DFT results

Neutral antisite Si on the Ti sublattice (SiTi) (site 3 of 3) in HfTi3Si2C6 (P3m1) (48-atom simulation cell) was studied in r²SCAN+D3(BJ)-ATM, where its calculated max. energy gap near E_F equals 1.148 eV and its calculated HOMO-LUMO gap equals 1.148 eV.
Within PBEsol+D3, a substitutional Se impurity at the Te site (SeTe) (site 5 of 5) in MgCd4Te5 (R3m) (site fraction 1/20) is found to have a calculated max. energy gap near E_F of 0.786 eV and a calculated HOMO-LUMO gap of 0.786 eV.
A neutral Sc-on-Y antisite (site 1 of 2) in Y2Sc2In3N7 (R3m) (42-atom cell) was studied in PBEsol (remark: doubtful: it relaxed to a cell whose proportions differ from the given one's by over 8%), where its calculated max. energy gap near E_F equals 1.078 eV and its calculated HOMO-LUMO gap equals 1.078 eV.
Within r²SCAN, N substituting for O (2-fold site) in NaBiHf2O6 (R3) (1 in 18) is found to have a calculated max. energy gap near E_F of 2.334 eV and a calculated HOMO-LUMO gap of 0.571 eV.
Within HSE06, a neutral vacancy on the Sc sublattice (VSc) (site 2 of 3) in Sc5AlN6 (Cmmm) (24-atom simulation cell) is found to have a calculated max. energy gap near E_F of 1.213 eV, a calculated HOMO-LUMO gap of 0.000 eV, a total magnetization of the cell of 1 μ_B and a max. atomic spin moment m_s of 0.420 μ_B.
Within HSE06, a neutral vacancy on the O sublattice (VO) (next to 1 Ir) in La6IrO12 (R-3) (38-atom simulation cell) (remark: doubtful) is found to have a calculated max. energy gap near E_F of 1.606 eV.
A neutral interstitial Li atom (Li_i) in Zn5Se4Te (Imm2) (30-atom simulation cell) was studied in r²SCAN+SOC, where its calculated max. energy gap near E_F equals 1.395 eV and its calculated HOMO-LUMO gap equals 0.000 eV.
A substitutional S impurity at the Cl site (SCl) in SrH4O2Cl2 (C2/c) (site fraction 1/8) was studied in RS-DDH (remark: doubtful), where its calculated max. energy gap near E_F equals 3.877 eV.
Within r²SCAN+D3(BJ), a substitutional Te impurity at the I site (Te_I) in ZrVI6 (P-31m) (site fraction 1/18) (remark: not the ground state) is found to have a calculated max. energy gap near E_F of 0.359 eV and a calculated HOMO-LUMO gap of 0.359 eV.
Within OFR2, a substitutional Bi impurity at the Se site (BiSe) (site 4 of 5) in In2Se5 (P1) (site fraction 1/20) is found to have a calculated max. energy gap near E_F of 0.878 eV and a calculated HOMO-LUMO gap of 0.000 eV.
Within HSE06, Nb substituting for Si in orthorhombic BeSiN2 (Pna21) (1 in 8) is found to have a calculated max. energy gap near E_F of 2.862 eV, a calculated HOMO-LUMO gap of 1.716 eV and a total magnetization of the cell of 1 μ_B.
Within r²SCAN+D3(BJ)-ATM, a substitutional Ba impurity at the Sr site (BaSr) (site 2 of 2) in Sr4Hf3ZrO12 (P-1) (site fraction 1/8) is found to have a calculated max. energy gap near E_F of 4.522 eV and a calculated HOMO-LUMO gap of 4.522 eV.
A neutral Ga vacancy (next to 3 P and 1 Sb) in Ga8P6AsSb (Amm2) (32-atom cell) was studied in r²SCAN, where its calculated max. energy gap near E_F equals 0.698 eV and its calculated HOMO-LUMO gap equals 0.000 eV.
A neutral vacancy on the O sublattice (VO) (site 3 of 8) in Ti3SiO8 (Cm) (36-atom simulation cell) was studied in HSE06, where its calculated max. energy gap near E_F equals 2.840 eV, its calculated HOMO-LUMO gap equals 0.799 eV, its total magnetization of the cell equals 2 μ_B and its max. atomic spin moment m_s equals 0.660 μ_B.
A neutral vacancy on the As sublattice (VAs) (8-fold site) in RbBe4As3 (P4/mmm) (64-atom simulation cell) was studied in PBEsol, where its calculated max. energy gap near E_F equals 0.564 eV and its calculated HOMO-LUMO gap equals 0.000 eV.
Within HSE06, a substitutional Sb impurity at the Se site (SbSe) (site 2 of 3) in Cd7Se3Te4 (P1) (site fraction 1/6) is found to have a calculated max. energy gap near E_F of 1.089 eV and a calculated HOMO-LUMO gap of 0.000 eV.
A substitutional Y impurity at the Hf site (YHf) in HfSe3 (hafnium triselenide) (P21/m) (site fraction 1/8) was studied in HSE06+D3(BJ), where its calculated max. energy gap near E_F equals 0.683 eV and its calculated HOMO-LUMO gap equals 0.000 eV. Experimentally, undoped HfSe3 (ZrSe3 type, P21/m) has an optical gap of 1.02 eV (diffuse reflectance spectroscopy).
Within r²SCAN, a substitutional Se impurity at the O site (SeO) (next to 2 Al and 1 Ti) in Al4TiGeO10 (Amm2) (site fraction 1/30) is found to have a calculated max. energy gap near E_F of 2.405 eV and a calculated HOMO-LUMO gap of 2.405 eV.
SrAgBiSe3 (P21/m) was studied in HSE06, where its calculated max. energy gap near E_F equals 1.547 eV and its calculated HOMO-LUMO gap equals 1.547 eV.
Within r²SCAN, CdZnO2 (P3m1) is found to have a calculated max. energy gap near E_F of 0.257 eV and a calculated HOMO-LUMO gap of 0.257 eV.
Within HSE12s, a neutral S vacancy (next to 3 Cd and 1 Zn) in Cd2HgZnS4 (P1) (32-atom cell) is found to have a calculated max. energy gap near E_F of 2.135 eV and a calculated HOMO-LUMO gap of 2.135 eV.
Within r²SCAN0, a neutral Ge-on-Se antisite (site 1 of 4) in KLaGeSe4 (P21) (28-atom cell) is found to have a calculated max. energy gap near E_F of 2.397 eV, a calculated HOMO-LUMO gap of 2.397 eV, a total magnetization of the cell of 2 μ_B and a max. atomic spin moment m_s of 0.576 μ_B.
ScInN2 (P-4m2) was studied in DD-r²SCANH, where its calculated max. energy gap near E_F equals 2.631 eV and its calculated HOMO-LUMO gap equals 2.631 eV.
Within v2-sregTM, ScInGa2N4 (C2/m) is found to have a calculated max. energy gap near E_F of 1.722 eV and a calculated HOMO-LUMO gap of 1.722 eV.